First-principles data

Bi5 Hf1 La3 (P63/mcm, #193), Si at infinite dilution by r²SCAN+rVV10 (remark: it replaces Bi) => heat of solution at saturation 1.47 eV, change of volume -8.1 Å³ per solute atom
MnB4 (manganese tetraboride) (Pnnm, #58), Ga at infinite dilution by r²SCAN (remark: it replaces B) => heat of solution at saturation 3.01 eV, change of volume 9.8 Å³ per solute atom
hexagonal Mn3Ge (P63/mmc, #194), Y at infinite dilution by r²SCAN (remark: it replaces Mn) => heat of solution at saturation 2.84 eV, change of volume 29.7 Å³ per solute atom
Rh3 Y7 (P63mc, #186), Sn at infinite dilution by r²SCAN (remark: it replaces Rh) => heat of solution at saturation 0.87 eV, change of volume 15.0 Å³ per solute atom
Ga1 Ru5 Sc2 Si2 (P4/mbm, #127), dilute boron-for-silicon substitution by r²SCAN => heat of solution at saturation 0.20 eV, change of volume -8.0 Å³ per solute atom
In2 Ir1 La1 (Cmcm, #63), Si at infinite dilution by r²SCAN (remark: it replaces In) => heat of solution at saturation 1.17 eV, change of volume -6.5 Å³ per solute atom
alpha-IrSn4, Pt at infinite dilution by r²SCAN (remark: it replaces Ir) => heat of solution at saturation 0.38 eV, change of volume 2.6 Å³ per solute atom
beta-tungsten monoboride, Cu at infinite dilution by r²SCAN (remark: it replaces W) => heat of solution at saturation 0.97 eV, change of volume -2.0 Å³ per solute atom